Calculated properties

fluorine solute at the Σ11[1-10](113) symmetrical tilt grain boundary in face-centered cubic iridium, Γ = 1/0.86 atoms/nm² / RPBE (remark: the same calculation in r2SCAN missed its lab check) / segregation energy from a substitutional site in bulk Ir (negative if bound) (most stable site) -1.08 eV